Calculated properties

[ωB97X-D3(BJ)] gaseous BMe2(CH2Ph)⁺, doublet, cation of: (benzyl)dimethylborane: distance from the B centre to the nearest ligand C atom = 1.554 Å, longest center-to-ligand B–C distance = 1.671 Å, narrowest C–B–C angle = 115 degrees, max. bond angle C-B-C = 125 degrees